crystal, system, functional, remark, isotropic hyperfine parameter a(⁶⁹Ga) [MHz], axial hyperfine coupling constant b of ⁶⁹Ga (with A∥ = a + 2b) [MHz]
wurtzite GaN, "titanium interstitial, charge +3, spin 1/2, about Cs symmetry, nucleus: Ga with 4 N at 1.91 to 2.01 Å, 2.81 Å from the atom with the most spin", r²SCAN on HSE06 geometries, the isotropic part lacks core polarization; in a test radical the isotropic part was over 25% off the all-electron value, 39.0, 1.47